Calculated properties

coincidence interface of Ru(0001) with O-terminated α-quartz SiO2(0001), matched at 13:4 surface cells, rotated by 13.9°, SiO2 strained by -0.9% and -0.9%; r2SCAN (remark: an idealized interface); shortest Ru-O distance across the interface: 1.97 Å; shortest Ru-Si distance across the interface: 2.73 Å